{"formula": "TiNi₂Ge", "sg": "#194", "xc": "DFT-PBEsol", "compression modulus [GPa]": 188}
{"formula": "Mg₃BeSe₄", "sg": "#215", "xc": "DFT-PBEsol", "compression modulus [GPa]": 54}
{"formula": "MoNi₃Zn₂", "sg": "#123", "xc": "PET-OMat-S (machine-learned potential)", "compression modulus [GPa]": 171}
{"formula": "CaZn₄O₅", "sg": "#139", "xc": "DFT-PBEsol", "compression modulus [GPa]": 155}
{"formula": "Ta₃W₂Ru", "sg": "#156", "xc": "PET-MAD-S 1.6 (machine-learned potential)", "compression modulus [GPa]": 207}
{"formula": "In₃GaAs₃Bi", "sg": "#160", "xc": "DFT-PBEsol", "compression modulus [GPa]": 52}
{"formula": "CaPtZn₂", "sg": "#123", "xc": "DFT-PBEsol", "compression modulus [GPa]": 83}
{"formula": "Ni₈Al₃B", "sg": "#89", "xc": "DFT-PBEsol", "compression modulus [GPa]": 167}
{"formula": "La₂CuSi", "sg": "#225", "xc": "DFT-PBEsol", "compression modulus [GPa]": 64}
{"formula": "CsCuS", "sg": "#63", "xc": "MACE-MPA-0 (machine-learned potential)", "compression modulus [GPa]": 15}
{"formula": "ordered Ba₀.₅Sr₀.₅CdZn", "sg": "#164", "xc": "DFT-HSE06", "compression modulus [GPa]": 29}
{"formula": "ordered Ba₀.₂₅Sr₀.₇₅AuSb", "sg": "#12", "xc": "DFT-PBEsol", "compression modulus [GPa]": 53}
{"formula": "K3Pr2YS6", "sg": "C2/m", "xc": "PET-OMat-S (machine-learned potential)", "compression modulus [GPa]": 40}
{"formula": "In₆P₃SbAs₂", "sg": "#8", "xc": "DFT-PBEsol", "compression modulus [GPa]": 57}
{"formula": "ScBiO₂I₂", "sg": "#99", "xc": "HSE06+D3(BJ)", "compression modulus [GPa]": 46}
{"formula": "Ba₃La", "sg": "#225", "xc": "PET-OMat-S (machine-learned potential)", "compression modulus [GPa]": 14}